Computed values

## fluorinated MgO(111), with 13.1 bridging F per nm², recoil ejection of MgF from the surface, kick along the outward normal to the group MgF as a whole with ligands that it shared with its neighbours, which has 3 Mg-O, 2 Mg-F and 2 F-Mg bonds to the surface and whose Mg lies 0.96 Å below the highest atom, 0.91 nm² cell at 0 K, one trajectory after a recoil of 14.01 eV
r2SCAN molecular dynamics results
kinetic energy of the MgF along the normal (at 56 fs): 5.11 eV
kinetic energy of the MgF along the normal (at 68.31 fs): 3.82 eV
kinetic energy of the MgF along the normal (at 80.33 fs): 2.87 eV
kinetic energy of the MgF along the normal (at 95.18 fs): 2.04 eV
kinetic energy of the MgF along the normal (at 113.89 fs): 1.50 eV